First-principles data

1. Pt2Pd7 in P-62m, (10-10)-oriented surface, 6.6 Å thick film: vdW-DF-cx (remark: doubtful: it includes the strain energy of another functional's geometry) surface energy 2.03 J/m2
2. CuH6N2Br in C2/c, Pb substituting for Cu (Pb_{Cu}), site fraction 1/4: rVV10 substitution energy 0.86 eV
3. Ti3Ru in Immm: SG4 theoretical band gap 0.00 eV
4. Ti6PdSn in Pm-3, Zr substituting for Ti (Zr_{Ti}), site fraction 1/24: SG4 (remark: doubtful: it includes the strain energy of another functional's geometry) substitution energy 0.15 eV
5. hafnium tritelluride in P21/m, Bi substituting for Hf (Bi_{Hf}), site fraction 1/8: optB88-vdW density of states within about 0.4 eV of the Fermi level 0.354 states/eV per atom
6. LaPdAuSn2 in P21/m, (010) surface, 6.9 Å film: HISS+SOC (remark: doubtful: it includes the strain energy of another functional's geometry) surface energy 1.07 J/m2
7. BaMgCdPAs in Cmc21: PBEsol transverse speed of sound in a polycrystal 2.297 km/s, elastic Debye temperature 262.3 K
8. Na2Li2PbSb2 in R-3m, (0001)-oriented surface, 8.4 Å thick film: r2SCAN electron affinity 1.69 eV